Crystal	Space group	Case	Functional	Remark	on-site IFC of Pt (softest axis) [eV/Å²]	Pt self-force constant in the principal direction of intermediate stiffness [eV/Å²]	on-site force constant of Pt along the stiffest direction [eV/Å²]
zinc-blende GaAs	F-43m	Pt on Ga's site, charge -1	HSE06	rough, as its electronic state depends on the k-points; the force constants are rough	7.0	13.4	13.7
indium gallium zinc oxide	R3m	Pt_In, ordered structure, +1 charge state	PBEsol	its small supercell probably lowers the symmetry	35.7	43.9	43.9
rutile tin dioxide	P4₂/mnm	Pt_Sn, neutral charge state	r2SCAN	-	36.3	37.9	49.5